Computed values

Ge3Si2 in No. 166
functional: hybrid DFT (HSE06)
computed E_gap: 1.0 eV
experiment: Si0.4Ge0.6 (alloy, amorphous): optical gap = 1.53 eV (film, hydrogenated (about 10 at.% H), E04 gap (absorption 10^4 cm-1), photothermal deflection spectroscopy)

CaKRbH4 in No. 107
functional: hybrid DFT (HSE06)
atomic volume: 21 Å^3/atom

TaRhNi2 in P4/mmm
functional: DFT (r2SCAN)
ρph(300 K) in the ab plane: 10.57 micro-ohm cm
ρc (phonon-limited, 300 K): 11.22 micro-ohm cm
EPC constant λ: 0.077
average distance an electron travels between collisions at 300 K: 46.35 nm

CuSr2 in No. 58
functional: MS-PBEl
D(E) averaged from about 0.2 eV below to about 0.2 eV above EF: 0.681 states/eV per atom

Ni2VSi3 in No. 115
functional: DFT-LDA
lowest zone-center optical phonon frequency (negative if imaginary): 175.0 1/cm

Hf2N2Se in No. 164
functional: vdW-DF2
atomic volume: 16 Å^3/atom

Sc3Y2N5 in No. 12
functional: hybrid DFT (HSE06)
formation energy per atom: -1.9 eV atom⁻¹

Cd5PbTe6 in No. 146
functional: hybrid DFT (HSE06)
remark: without LO-TO splitting
top zone-centre optical mode: 147 1/cm

SnGeSe4 in C2/m, +1.5% biaxial strain in the (100) plane, other dimensions held
functional: optB88-vdW
E(ε) − E(0): 4.421 meV atom⁻¹
average in-plane stress (σxx + σyy)/2 (tensile > 0): 1.773 GPa

Ag8Re in No. 139, on the lattice of RePt8
functional: DFT (PBEsol)
magnetic moment: 0.1 μ_B/atom

BiIn4Sb3 in No. 215, +1.6% uniaxial strain along [001]
functional: vdW-DF2
remark: without LO-TO splitting
top zone-centre optical mode: 138 1/cm

NaRbTeCl6 in No. 149, -2.4% uniaxial strain along [1-100]
functional: DFT (PBEsol)
remark: without LO-TO splitting
top zone-centre optical mode: 276 1/cm

NbScS4 in No. 12
functional: DFT (PBEsol)
formation energy per atom: -1.2 eV atom⁻¹

AlCo2FeC in No. 123
functional: MACE-MPA-0 (machine-learned potential)
bulk modulus B: 212 GPa

Nb3HfS6 in No. 148
functional: DFT (PBEsol)
bulk modulus B: 67 GPa

GeSc2Te4 in No. 166, +1.5% biaxial strain in the (0001) plane
functional: DFT-LDA
computed min. direct gap: 0.860 eV

2H-SnS2 in P-3m1, +1.5% shear strain between [11-20] and [1-100]
functional: HSE06+D3(BJ)
computed E_gap: 2.3 eV
experiment: SnS2 (P-3m1): band gap = 2.21 eV (single crystal, grown by chemical vapor transport)

AlGa2B2Sb5 in No. 160
functional: hybrid DFT (HSE06)
computed E_gap: 0.2 eV

Al3BP3N in Pmm2
functional: DFT (r2SCAN)
computed min. direct gap: 0.720 eV

Al2Ti in No. 63
functional: PBEsol+DMFT
largest paramagnetic-state d-shell local moment at long times: 0.214 Bohr magnetons
largest equal-time local magnetic moment of any d shell: 1.667 Bohr magnetons
m*/m_band: 1.170

ZnCu2GeTe2S2 in No. 42
functional: hybrid DFT (HSE06)
remark: doubtful
computed E_gap: 0.7 eV

Zr3S5Te in No. 156, +1.5% uniaxial strain along [11-20]
functional: r²SCAN+SOC
D(E) averaged from about 0.2 eV below to about 0.2 eV above EF: 0.191 states/eV per atom

PtHf2Se3Te3 in No. 8, -3% uniaxial strain along [010]
functional: HSE06+D3(BJ)
computed E_gap: 0.5 eV

V3HfCN3 in No. 38
functional: TM
D(E) averaged from about 0.2 eV below to about 0.2 eV above EF: 0.531 states/eV per atom